Calculated properties

PtCo3Ni (Cm) | PET-OMat-S (machine-learned potential) | K0: 206 GPa
Cd4Zr3ScBi4 (I-42m) | MACE-MPA-0 (machine-learned potential) | K0: 48 GPa
Zr2NiZn3 (P6_3/mmc) | DFT-PBEsol | K0: 133 GPa
BeZn4S3Te2 (R3m) | PET-OMat-S (machine-learned potential) | K0: 57 GPa
V5Ir (Cmmm) | DFT-PBEsol | K0: 238 GPa
Nb3C2 (R-3c) | DFT-PBEsol | K0: 273 GPa
CrMo3Fe2 (Amm2) | MACE-MPA-0 (machine-learned potential) | K0: 214 GPa
NaAg3ZrSe3S (R3m) | GAM | K0: 22 GPa
PdNiZnIn (F-43m) | GAM | K0: 108 GPa
Hf2TiSi2 (P4/mbm) | DFT-r2SCAN | K0: 154 GPa
WHfS4 (C2/m) | r²SCAN+rVV10 | K0: 45 GPa
Hf2CoNi3Si4 (P-4m2) | PET-OMat-S (machine-learned potential) | K0: 176 GPa
Mg5Pd6Sn (P2/m) | SevenNet-0 (machine-learned potential) (remark: doubtful) | K0: 98 GPa
Ca6SiGeO2 (Fm-3m) | DFT (LDA) | K0: 72 GPa
Ti2HgBr4 (C2/m) | DFT-r2SCAN | K0: 14 GPa
MgTa2Se3S (Pmn2_1) | DFT-r2SCAN | K0: 85 GPa
Co2ZrSi2 (I4/mmm) | PET-OMat-S (machine-learned potential) | K0: 174 GPa
Y2CuGa (P4/mmm) | DFT-PBEsol | K0: 74 GPa
Y3NpSb4 (Pm-3m) | DFT-PBEsol | K0: 67 GPa
ZnCdHgS3 (Cc) | DFT-PBEsol | K0: 66 GPa
Ba4Mg4Bi2SbAsH4 (Pm) | DFT-r2SCAN | K0: 33 GPa
HfNb4MoN6 (R3) | DFT-PBEsol | K0: 335 GPa
KLi2AcBi2 (P-3m1) | DFT-PBEsol | K0: 22 GPa
Cd3Hg3SeTe5 (P3m1) | Stillinger-Weber (force field) | K0: 44 GPa